## Tl3Ho2ScS6 [C2/m, no. 12]
r2SCAN+rVV10 results
formation energy: -1.69 eV/atom

## Ni12IrZn3 [P4/mmm, no. 123]
r²SCAN results
site moments (Ir): 0.74 μB